Q: What does ωB97X-D3(BJ) give for gaseous ScEt2(NH2) (name: amidodiethylscandium)?
A: The Sc Hirshfeld charge is 0.59 e, the Hirshfeld charge per ethyl ligand is -0.17 e and the stockholder (Hirshfeld) charge on the amido ligand is -0.26 e.